Calculated properties

α-quartz SiO2(0001) with 9.7 geminal SiOH/nm², band of the Si-O stretch of O bonded to Hf and Si (mixed with the Hf-O stretch of O bonded to Hf and Si; one mode per cell) at the reacting site after the step O-H* + HfCl4 → O-HfCl3* + HCl, 1.4 nm² cell by PBEsol (remark: not checked against measurements; the product may have lower forms; rough, from few k-points) -> infrared band strength per cell, summed over the two in-plane axes 510 km/mol